Simulation summary

We ran DFT-PBEsol on Ta5Rh in Cmmm and found that its ΔE<sub>f</sub> is -0.2 eV per atom. When BaSr<sub>2</sub>ZnTe<sub>4</sub> in P2/m is calculated with MS-PBEl, the ΔE<sub>f</sub> is -1.3 eV per atom. When La<sub>2</sub>Ag<sub>3</sub>Au in Pmm2 is calculated with vdW-DF-cx, the ΔE<sub>f</sub> is -0.4 eV per atom. We ran DFT-r2SCAN on BeCd3Te3S in R3m and found that its ΔE<sub>f</sub> is -0.6 eV per atom. We ran PET-OMat-S (machine-learned potential) on Ti4PbSiN2 in P-6m2 and found that its ΔE<sub>f</sub> is -1.1 eV per atom. When ordered Al<sub>0.5</sub>In<sub>2.5</sub>Zr<sub>2</sub> in P4/mmm is calculated with DFT-PBEsol, the ΔE<sub>f</sub> is -0.3 eV per atom. When LiRu<sub>2</sub>P in Cmcm is calculated with OFR2 (remark: doubtful: it includes the strain energy of another functional's geometry), the ΔE<sub>f</sub> is -0.3 eV per atom. We ran SCAN+rVV10 on TiSn2PtSe8 in Cm (remark: doubtful: it includes the strain energy of another functional's geometry) and found that its ΔE<sub>f</sub> is -0.6 eV per atom.